DFT results

* Al2Ga2Li (I4/mmm): r²SCAN density 3.59 g/cm³, cohesive energy 3.04 eV/atom, states at Fermi level 0.174 per eV per atom
* BiTeI (F-43m): DD-r2SCANH with spin-orbit coupling calculated band gap 1.39 eV; vs expt.: BiTeI (P3m1): band gap = 0.38 eV
* tetragonal O2Zr: vdW-DF3-opt2 formation energy -3.65 eV/atom; vs expt.: O2Zr (phase not stated): formation enthalpy = -1097 kJ/mol (298 K)
* Ag3NaTe4 (Pnma): r2SCAN+rVV10 with independent particles and HSE06's gap electronic permittivity by independent particles 12.30, spread of the onset of absorption between polarisations 0.25 eV, limiting solar efficiency of a film 30 nm thick 14.5 %, absorption coefficient at 589 nm 42.16 per μm
* Nb2Se6SrW (P-62m), start: r²SCAN: G₀W₀@r2SCAN least direct gap by G0W0 from r2SCAN 1.63 eV, excess of the least direct gap over the band gap by G0W0 from r2SCAN 0.11 eV
* Ba7Sr (Im-3m): r²SCAN net magnetic moment 0.00 μB/atom
* CsSb2Zn (P21/c): r²SCAN bulk modulus 14 GPa, shear modulus 7 GPa, Young's modulus 18 GPa
* Sb2S3 (P21/m): HSE calculated band gap 1.78 eV; vs expt.: Sb2S3 (orthorhombic, Pnma): band gap = 1.72 eV (298 K, direct)
* I6Li2Te (R-3): r2SCAN+rVV10 hole mass in the heaviest direction 2.21 mₑ, density-of-states mass of the holes 5.99 mₑ, holes' distance to the next band at their edge 0.16 eV, holes' least distance to the next band, among the states near their edge 0.04 eV, mean hole mass within the layers 1.66 mₑ
* Na5Sb2 (R-3m): r²SCAN largest atomic moment 0.19 μB, magnetisation 0.04 T, size of the spin polarisation at Fermi level 41 %, lead of parallel spins over the best other order 3 meV per magnetic atom
* AuBa (Pnma): isotropic Eliashberg theory in PBEsol superconducting temperature by isotropic Eliashberg theory 0.0 K
* PdPtGe2Se2 (P21): r²SCAN electronic permittivity 22.49
* CaMgO6Ti2 (R3): r²SCAN volume 11.1 Å³/atom
* perovskite HoO3Ti, compare: elements: RPBE (remark: 4f moments left out) largest moment on an atom in RPBE 0.66 μB
* AlBCaO4 (Ccc2): r²SCAN net magnetic moment 0.00 μB/atom
* Hf2OsRe2W (P4/mmm): r²SCAN volume 16.6 Å³/atom
* BiCsO6Ti2 (P4/mmm): GGA-PBE formation energy -2.40 eV/atom
* Tl2O (R-3m): r²SCAN hole mass in the heaviest direction 0.36 mₑ, holes' distance to the next band at their edge 0.62 eV, electrons' least distance to the next band, among the states near their edge 0.43 eV, holes' least distance to the next band, among the states near their edge 0.45 eV
* GaO2Rb (Pbca): HSE06, on the structure from r2SCAN, of the electrons alone, at long wavelengths refractive index in HSE06 1.712, birefringence in HSE06 0.006
* HgBr2 (Pbcn): r2SCAN+rVV10 calculated least direct gap 2.46 eV; vs expt.: HgBr2 (Cmc21): band gap = 3.6 eV
* FeOsP8 (C2): HSE calculated least direct gap 1.91 eV
* AlSc2Si2 (P4/mbm): r²SCAN volume 17.3 Å³/atom
* Rb3InN2 (R-3m): GGA-PBE calculated least direct gap 0.97 eV
* BrCuSeZn (P3m1): r²SCAN calculated band gap 0.53 eV